Simulation summary

crystal  space group  system  method  remark  result
Pb₆Se₅Te(101̄0) surface  No. 164  film 11.3 angstroms in thickness  HSE06  -  IP 5.17 eV
C₃CrMoW  No. 156  -  PBEsol+DMFT  -  highest long-lived on-site d-electron moment in the paramagnetic (PM) phase 0.075 μB; largest instantaneous d-electron local moment 1.851 μB
CuGd₂O₁₄S₂Te₂  No. 2  neutral O vacancy defect (site 1 of 7), 42 atoms per supercell  PBEsol  -  total spin moment per cell 30 μB; largest atomic spin magnetic moment 6.882 μB
Zr3PtPd2Zn3  P-62m  -  PET-OMat-S (machine-learned potential)  -  atomic volume 17.7 Å³/atom
CdPbSSe₃Sn₂  No. 8  -  PBEsol  -  mean bond length at the Se site for 6-fold coordination 2.954 Å; mean bond length at the S site for 6-fold coordination 2.895 Å
AuCa₂Cu  No. 65  -  HSE06  -  theoretical bandgap energy 0.00 eV
rhombohedral double perovskite Ba₂BiO₆Ta  -  substitutional Co on the Bi site, 1-in-4 replacement  r²SCAN  doubtful  substitutional energy 0.89 eV
Cl₃LiZn  No. 12  neutral native Cl interstitial, relative to the pure elements, supercell of 30 atoms  HSE06+D3(BJ)  doubtful: it includes the strain energy of another functional's geometry  formation energy 1.13 eV
Ba2SbSnP  P21/m  (010) surface, 4.6 Å film  HSEsol  -  theoretical bandgap energy 0.82 eV
C₄MoW₃(112̄0) surface  No. 187  film 5.8 angstroms in thickness  PET-OMAD-S (machine-learned potential)  -  γ_surf 3.84 J/m^2
Al₂AsInP₂  No. 186  -  PBEsol+D3  -  directional harmonic mean hole mass ⟨1/mh*⟩⁻¹ 0.232 m_e
Sc4AuCu2Ga  R-3m  Ag substituting for Au, 1 in 4  r²SCAN  -  density of states N(E) averaged over approximately EF ± 0.4 eV 0.670 states/eV per atom
InSn₅Y₈  No. 82  -  r²SCAN  -  lattice constant a 9.303 Å; unit-cell parameter c 9.312 Å
Br₆LiRb₂Rh(112̄0) surface  No. 164  film 7.3 angstroms in thickness  HISS  -  theoretical bandgap energy 3.88 eV
GeN₃Ti₄  No. 194  -  MGGAC  -  density of states N(E) averaged over approximately EF ± 0.4 eV 0.456 states/eV per atom
CTiV(110) surface  No. 122  film 4.8 angstroms in thickness  r²SCAN  doubtful: the cells may be in different spin or electronic states, so their differences needn't come from the stated change  work function 2.88 eV